Q: What does ωB97M-V/SMD//B3LYP-D4 give for the first saddle point for oxidation of the Cd-Se bond of Cd(OH)(H2O)2-SeH, a cluster model of CdSe, by H2O2 in water (3 further explicit waters, etchant at 1 mol/L, multistep oxidation; at this point: Cd-O forms and 2 H transfers)?
A: The bond order (Wiberg) of the Cd–Se linkage to the departing fragment is 0.41, the IAO partial charge of the central Cd is 1.46 e, the intrinsic atomic orbital (IAO) charge of the departing selenium is -0.71 e and the Cd-O Wiberg bond order (forming bond) is 0.04.

Q: What does ωB97M-V/SMD//B3LYP-D4 give for the second transition state in the aqueous cleavage of the Cd-Se bond of Cd(OH)(H2O)2-SeH (a cluster model of CdSe) by HBr (3 further explicit waters, etchant at 1 mol/L, its parts already together, a path on which the metal first binds the new group; at this point: Cd-Se breaks)?
A: The bond order (Wiberg) of the Cd–Se linkage to the departing fragment is 0.04, the IAO partial charge of the central Cd is 1.51 e and the intrinsic atomic orbital (IAO) charge of the departing selenium is -0.83 e.